Simulation summary

## Hg2Cd2ZnSe5 (C2)
DFT (r2SCAN) results
formation energy per atom: -0.57 eV/atom

## BeB2C2 (Pmmn)
DFT (r2SCAN) results
formation energy per atom: -0.15 eV/atom

## monoclinic Dy₂Pt₉Ge₃ (C2/c, monoclinic)
DFT (r2SCAN) results
formation energy per atom: -0.84 eV/atom

## tetragonal Nb₅Mo₃ (P4/mmm, tetragonal)
DFT (r2SCAN) results
formation energy per atom: -0.11 eV/atom

## monoclinic Ag₄₀GeSi₇O₃₂ (Cm, monoclinic)
r²SCANh results
formation energy per atom: -0.96 eV/atom

## tetragonal Sc₃MgIn₄ (P4/mmm, tetragonal)
DFT (r2SCAN) results
formation energy per atom: -0.47 eV/atom

## B-type Sc₂O₃
DFT (r2SCAN) results
formation energy per atom: -3.79 eV/atom
experiment: Sc2O3 (Mn2O3 type, Ia-3): formation enthalpy -1908.6 kJ/mol (298 K)

## monoclinic Cs₃GaO₃ (P2₁/c, monoclinic)
DFT (r2SCAN) results
formation energy per atom: -1.70 eV/atom

## orthorhombic Sc₃₀Ge₄₀N (Amm2, orthorhombic), no spin
DFT (r2SCAN) results
formation energy per atom: -0.73 eV/atom

## orthorhombic Ca₃Pt₂Bi₃ (Cmcm, orthorhombic)
r²SCAN+rVV10 results
formation energy per atom: -0.85 eV/atom

## rhombohedral Fe₇Pt₆ (R3̄m, rhombohedral)
DFT (r2SCAN) results
formation energy per atom: -0.19 eV/atom

## rhombohedral Hg₃In₂Se₃S₃ (R3, rhombohedral)
r²SCAN+rVV10 results
formation energy per atom: -0.43 eV/atom